We ran r²SCAN on substitutional C on the Si site at the C core of the 30° Shockley partial on the basal plane in silicon carbide (space group P63mc) (4H polytype, Burgers vector 1/3⟨1-100⟩, line along ⟨11-20⟩, glide plane (0001), core structure: glide set, with its core atoms paired along the line, one defect per 12.3 Å of line) (remark: this method missed its lab check in Si) and found that its defect–dislocation binding energy for q = 0, positive for attraction is 0.66 eV.